Task: estimate the PBEsol on HSE06 geometries result for the carbon–tin complex (CO–SnHf) in baddeleyite-type hafnium dioxide (charge +1, spin 1/2, on the O site with 3 Hf at a mean 2.08 Å, about C1 symmetry, nucleus: Sn with 5 O at 2.06 to 2.19 Å and 1 C at 2.14 Å, part of the defect, 2.14 Å from the atom with the most spin) (remark: this charge is never the stable one).
Answer: net spin on the atom (in its Voronoi cell) -0.005 electrons

Q: What does PBEsol on HSE06 geometries give for the magnesium–phosphorus complex (MgSi–PSi) in 4H-carborundum (4H polytype, charge 0, spin 1/2, on the quasi-cubic site of Si and the quasi-cubic site of Si, about C1 symmetry, nucleus: Si with 4 C at 1.85 to 1.91 Å, 1.85 Å from the atom with the most spin)?
A: The net spin on the atom (in its Voronoi cell) is 0.008 electrons.

Task: estimate the HSE result for the zinc–nickel complex (Zn$_{Si}$–Ni$_{i}$) in c-elemental silicon (charge 0, spin 1, about C3v symmetry, nucleus: Si with 4 Si at 2.34 to 2.37 Å and 1 Ni at 2.59 Å, 2.59 Å from the atom with the most spin, mean of 3 alike) (remark: the ground state is unsure).
Answer: net spin on the atom (in its Voronoi cell) -0.004 electrons, net s spin on the atom (in its PAW sphere) -0.001 electrons, net p spin on the atom (in its PAW sphere) -0.003 electrons and net d spin on the atom (in its PAW sphere) 0.003 electrons

Q: What does HSE give for the nitrogen–yttrium complex (NO–YZr) in baddeleyite (zirconium oxide) (charge +1, spin 1/2, on the O site with 3 Zr at a mean 2.09 Å, about C1 symmetry, nucleus: Y with 6 O at 2.17 to 2.32 Å and 1 N at 3.02 Å, part of the defect, 3.02 Å from the atom with the most spin)?
A: The net spin on the atom (in its Voronoi cell) is 0.000 electrons and the net d spin on the atom (in its PAW sphere) is -0.001 electrons.